First-principles data

DFT-r2SCAN run on triclinic Mn40Fe15P (P1, #1) finished: elastic shear modulus = 55 GPa, E-modulus = 136 GPa
DFT-r2SCAN run on alpha-Zr5Si4 finished: elastic shear modulus = 89 GPa, E-modulus = 220 GPa
DFT-r2SCAN run on cubic Mg2Pt3O8 (P4_332, #212) finished: elastic shear modulus = 41 GPa, E-modulus = 111 GPa
r2SCAN+U run on tetragonal TiSnO3 (P4_2/n, #86) finished: elastic shear modulus = 36 GPa, E-modulus = 88 GPa
DFT-r2SCAN run on Ca3Zr5O13 (P-1) finished: elastic shear modulus = 59 GPa, E-modulus = 155 GPa
r2SCAN+rVV10 run on defect chalcopyrite CdGa2Se4 finished: elastic shear modulus = 21 GPa, E-modulus = 55 GPa
r2SCAN+rVV10 run on tetragonal BaBe2As2 (I4/mmm, #139) finished: elastic shear modulus = 44 GPa, E-modulus = 108 GPa
DFT-r2SCAN run on tetragonal ZrTa4S (P4/nmm, #129) finished: elastic shear modulus = 61 GPa, E-modulus = 156 GPa
DFT-r2SCAN run on orthorhombic Ca5Ir2ICl (Aea2, #41) finished: elastic shear modulus = 12 GPa, E-modulus = 32 GPa
r2SCAN+rVV10 run on W2Se3S (P63/mmc) finished: elastic shear modulus = 39 GPa, E-modulus = 93 GPa
DFT-r2SCAN run on Li3OCl (Pm-3m) finished: elastic shear modulus = 44 GPa, E-modulus = 104 GPa
DFT-r2SCAN run on hexagonal Co2Ir3Zn3 (P-6m2, #187) finished: elastic shear modulus = 83 GPa, E-modulus = 220 GPa